Calculated properties

We ran r2SCAN+rVV10 on the reaction Ta(NMe2)5 → Ta(NMe2)4* + NMe2* (Ta(NMe2)5 = pentakis(dimethylamido)tantalum) on amorphous Al₂O₃ film surface with an areal OH density of 7.2/nm² (1.11 nm² cell) (remark: this method missed its lab check on barriers; a higher saddle may lie on the way; a lower path may exist; crowded by its periodic images; one patch of a glass that a learned potential made; other bonds change too; the slab has a lower form) and found that its ΔE‡ relative to the separated reactants is 1.26 eV.